r2SCAN+rVV10 with HSE06 band edges predicts that Fm-3m NaBr(100) on P-43m Cu3NbSe4(100) has a barrier height for holes going from NaBr to Cu$_{3}$NbSe$_{4}$ of -1.89 eV and a barrier height for electrons going from Cu$_{3}$NbSe$_{4}$ to NaBr of 1.30 eV.
r2SCAN+rVV10 with HSE06 band edges gives a film of rock-salt LiF(100) on tetragonal La$_{2}$O$_{2}$Te(102) a barrier height for holes going from LiF to La$_{2}$O$_{2}$Te of -5.71 eV and a barrier height for electrons going from La$_{2}$O$_{2}$Te to LiF of 3.52 eV.
r2SCAN+rVV10 with HSE06 band edges gives a film of cubic RbCaF$_{3}$(110) on tetragonal ZrO$_{2}$(100) a barrier height for holes going from RbCaF$_{3}$ to ZrO$_{2}$ of -2.65 eV and a barrier height for electrons going from ZrO$_{2}$ to RbCaF$_{3}$ of 0.379 eV.
r2SCAN+rVV10 with HSE06 band edges predicts that a film of cubic SrF$_{2}$(111) on tetragonal SrMoO$_{4}$(101) has a barrier height for holes going from SrF$_{2}$ to SrMoO$_{4}$ of -2.55 eV and a barrier height for electrons going from SrMoO$_{4}$ to SrF$_{2}$ of 1.34 eV.
r2SCAN+rVV10 with HSE06 band edges predicts that a film of cubic CaS(100) on trigonal CaMg$_{2}$Sb$_{2}$(0001) has a barrier height for holes going from CaS to CaMg$_{2}$Sb$_{2}$ of -2.44 eV and a barrier height for electrons going from CaMg$_{2}$Sb$_{2}$ to CaS of -0.218 eV.
r2SCAN+rVV10 with HSE06 band edges gives a film of β-Mg$_{2}$Si(110) on rhombohedral RbLaO$_{2}$(0001), coincidence cell 4 a barrier height for holes going from Mg$_{2}$Si to RbLaO$_{2}$ of -0.102 eV and a barrier height for electrons going from RbLaO$_{2}$ to Mg$_{2}$Si of -4.31 eV.
r2SCAN+rVV10 with HSE06 band edges predicts that a film of cubic Rb$_{2}$S(110) on cubic K$_{2}$Se(110), coincidence cell 2 has a barrier height for holes going from Rb$_{2}$S to K$_{2}$Se of -0.132 eV and a barrier height for electrons going from K$_{2}$Se to Rb$_{2}$S of -0.133 eV.
r2SCAN+rVV10 with HSE06 band edges gives a film of cubic NaCl(100) on tetragonal LaCuOS(102) a barrier height for holes going from NaCl to LaCuOS of -3.31 eV and a barrier height for electrons going from LaCuOS to NaCl of 0.518 eV.
r2SCAN+rVV10 with HSE06 band edges predicts that a film of cubic AgBr(100) on cubic BaZrO$_{3}$(100) has a barrier height for holes going from AgBr to BaZrO$_{3}$ of 1.92 eV and a barrier height for electrons going from BaZrO$_{3}$ to AgBr of -0.819 eV.
r2SCAN+rVV10 with HSE06 band edges gives a film of orthorhombic ThS$_{2}$(001) on orthorhombic AlTaO$_{4}$(010) a barrier height for holes going from ThS$_{2}$ to AlTaO$_{4}$ of 2.75 eV and a barrier height for electrons going from AlTaO$_{4}$ to ThS$_{2}$ of -0.588 eV.
r2SCAN+rVV10 with HSE06 band edges predicts that a film of cubic BaZrO$_{3}$(110) on hexagonal CaTa$_{4}$O$_{11}$(10-12) has a barrier height for holes going from BaZrO$_{3}$ to CaTa$_{4}$O$_{11}$ of 0.187 eV and a barrier height for electrons going from CaTa$_{4}$O$_{11}$ to BaZrO$_{3}$ of -0.0862 eV.
r2SCAN+rVV10 with HSE06 band edges gives a film of cubic Ca$_{3}$BiN(110) on cubic AlAs(110) a barrier height for holes going from Ca$_{3}$BiN to AlAs of 1.91 eV and a barrier height for electrons going from AlAs to Ca$_{3}$BiN of 0.637 eV.
r2SCAN+rVV10 with HSE06 band edges gives F-43m ZnS(111)A on P-3m1 Ge2Sb2Te5(0001), fit 2 a barrier height for holes going from ZnS to Ge$_{2}$Sb$_{2}$Te$_{5}$ of -0.946 eV and a barrier height for electrons going from Ge$_{2}$Sb$_{2}$Te$_{5}$ to ZnS of 2.12 eV.
r2SCAN+rVV10 with HSE06 band edges predicts that Fm-3m Li3Sb(110) on Fm-3m RbI(110), fit 2 has a barrier height for holes going from Li$_{3}$Sb to RbI of 3.51 eV and a barrier height for electrons going from RbI to Li$_{3}$Sb of -0.0660 eV.
r2SCAN+rVV10 with HSE06 band edges gives I41/amd HfSiO4(101) on F-43m SiGe(110) a barrier height for holes going from HfSiO$_{4}$ to SiGe of -3.02 eV and a barrier height for electrons going from SiGe to HfSiO$_{4}$ of 3.26 eV.
r2SCAN+rVV10 with HSE06 band edges gives a film of tetragonal LaOBr(001) on hexagonal CdSe(10-10) a barrier height for holes going from LaOBr to CdSe of -1.43 eV and a barrier height for electrons going from CdSe to LaOBr of 2.14 eV.
r2SCAN+rVV10 with HSE06 band edges predicts that a film of 4H-CdBr$_{2}$(0001) [4H polytype] on zinc-blende BeTe(110), coincidence cell 3 has a barrier height for holes going from CdBr$_{2}$ to BeTe of -2.39 eV and a barrier height for electrons going from BeTe to CdBr$_{2}$ of -0.882 eV.
r2SCAN+rVV10 with HSE06 band edges predicts that a film of monoclinic BiVO$_{4}$(010) on orthorhombic GeAsSe(001) has a barrier height for holes going from BiVO$_{4}$ to GeAsSe of -1.45 eV and a barrier height for electrons going from GeAsSe to BiVO$_{4}$ of -0.586 eV.
r2SCAN+rVV10 with HSE06 band edges gives a film of cubic LiCl(100) on SiC(110) (F-43m) a barrier height for holes going from LiCl to SiC of -2.69 eV and a barrier height for electrons going from SiC to LiCl of 2.98 eV.
r2SCAN+rVV10 with HSE06 band edges gives a film of cubic CaS(100) on tetragonal CaHI(001) a barrier height for holes going from CaS to CaHI of 1.51 eV and a barrier height for electrons going from CaHI to CaS of 0.987 eV.
r2SCAN+rVV10 with HSE06 band edges gives P-3m1 CaI2(0001) on P21/m In6S7(001) a barrier height for holes going from CaI$_{2}$ to In$_{6}$S$_{7}$ of -1.44 eV and a barrier height for electrons going from In$_{6}$S$_{7}$ to CaI$_{2}$ of 2.13 eV.
r2SCAN+rVV10 with HSE06 band edges gives a film of cubic KCl(100) on cubic SnTe(100) a barrier height for holes going from KCl to SnTe of -3.91 eV and a barrier height for electrons going from SnTe to KCl of 2.43 eV.
r2SCAN+rVV10 with HSE06 band edges predicts that a film of tetragonal LaOBr(001) on cubic NaBr(100), coincidence cell 2 has a barrier height for holes going from LaOBr to NaBr of -0.850 eV and a barrier height for electrons going from NaBr to LaOBr of -1.16 eV.
r2SCAN+rVV10 with HSE06 band edges gives a film of zircon-type TaBO$_{4}$(100) on zircon-type NbBO$_{4}$(100) a barrier height for holes going from TaBO$_{4}$ to NbBO$_{4}$ of -0.124 eV and a barrier height for electrons going from NbBO$_{4}$ to TaBO$_{4}$ of 0.865 eV.